Computed values

Crystal, Symmetry, Case, Functional, "Bulk-normalised phonon thermal conductivity κ_ph/κ_ph,bulk at grain size d = 50 nm and T = 300 K (r2SCAN) [%]"
LiBeSb, F-43m, "temperature: 300, grain: 50", r²SCAN, 23